Calculated properties

1. subsurface Cl interstitial at the Si-terminated NbSi₂(101̄2) surface, 1.0 Cl atoms/nm², most stable site 2.15 to 4.3 Å deep: BEEF-vdW on rescaled rev-vdW-DF2 geometries (remark: the same calculation in rev-vdW-DF2 missed its lab check on pure metals; metastable, as a structure with a displaced host atom lies over 1 eV lower) absorption energy (Cl taken from gaseous HCl minus ½ H2, negative if exothermic) 6.42 eV
2. subsurface interstitial O under the Mo/Si-terminated tetragonal MoSi2(110) surface, 1.9 O atoms/nm², most stable site 2.15 to 4.3 Å deep: r2SCAN+rVV10 on rescaled rev-vdW-DF2 geometries (remark: the same calculation in rev-vdW-DF2 missed its lab check on pure metals) absorption energy (O taken from gaseous H2O minus H2, negative if exothermic) 3.13 eV, energy relative to O on the surface 4.17 eV
3. subsurface F_i at the Si/Ti-terminated C54-TiSi₂(131) surface, axes a < b < c, 1.4 F atoms/nm², most stable site 2.15 to 4.3 Å deep: rev-vdW-DF2 (remark: this method missed its lab check on pure metals; metastable, as a structure with a displaced host atom lies lower) absorption energy (F taken from gaseous HF minus ½ H2, negative if exothermic) 1.80 eV, energy relative to F on the surface 3.85 eV